Calculated properties

LDA predicts that tetragonal Pd₄Ni (I4/mmm, No. 139) has a calculated energy band gap of 0.00 eV.
HSE predicts that Nb4VCrC2N4 (Cm) (+3% biaxial strain in the (100) plane, other dimensions held) has a calculated energy band gap of 0.00 eV.